Simulation summary

r2SCAN gives In3Al3As5Sb [No. 8] a formation energy from the elements of -0.45 eV atom⁻¹.
SevenNet-l3i5 (machine-learned potential) predicts that MoPt2Ni [No. 123] has a G_Hill of 75.77 GPa, a Hill Young's modulus EH of 202.0 GPa, an elastic modulus C11 of 338.9 GPa, an elastic modulus C12 of 117.5 GPa, an elastic modulus C13 of 170.4 GPa and an elastic modulus C33 of 232.1 GPa.
PBEsol gives Ti2Li [No. 139] a formation energy from the elements of 0.14 eV atom⁻¹.
PET-MAD-S 1.6 (machine-learned potential) predicts that Ca2HfZrSbP3 [No. 6] (biaxially strained by +1% in the (001) plane, cell otherwise fixed) (remark: without LO-TO splitting) has a highest optical phonon frequency at Γ of 304 cm⁻¹.
r2SCAN predicts that V2RhSi2 [No. 127] has a formation energy from the elements of -0.58 eV atom⁻¹.
PET-MAD-S 1.6+D3(BJ) (machine-learned potential) predicts that Li2LaBiS4 [P2/m] has a volume per atom of 21.7 Å^3/atom.
PET-OMat-S (machine-learned potential) gives ScRhPt2 [No. 123] (+2% uniaxial strain parallel to [100]) a volume per atom of 15.8 Å^3/atom.
MACE-MPA-0 (machine-learned potential) gives In2PBi [No. 122] (remark: without LO-TO splitting) a highest optical phonon frequency at Γ of 277 cm⁻¹.
r2SCAN gives Sc2S2O6ClF [No. 6] a volume per atom of 16.1 Å^3/atom.
r2SCAN0 predicts that KLi2Sb [No. 166] has a computed lowest direct band-gap energy E_dir of 2.049 eV.
r2SCAN gives NaGeSb [No. 156] a ρ_calc of 4.338 g/cm3, an average nearest-neighbor distance of 2.849 angstrom, an a of 4.039 angstrom, a c lattice constant of 5.891 angstrom and an avg. NN distance at the Na site (6 neighbors) of 3.254 angstrom.
EAM (force field) predicts that MgPd3Ni2 [No. 164] has a volume per atom of 15.0 Å^3/atom.
MGGAC predicts that NbMo4 [No. 166] has an electronic DOS in a window of about ±0.2 eV centered on the Fermi energy of 0.491 states/eV per atom.
r2SCAN+rVV10 predicts that ScAlTa2O8 [No. 10] has a volume per atom of 11.0 Å^3/atom.
HSE03 gives Ta2CN [P3m1] an electronic DOS in a window of about ±0.2 eV centered on the Fermi energy of 0.479 states/eV per atom and a Fermi velocity averaged over the Fermi surface of 4.188 10⁵ m/s.
r2SCAN predicts that Ag2PbS3 [Cmc21] has a formation energy from the elements of -0.18 eV atom⁻¹.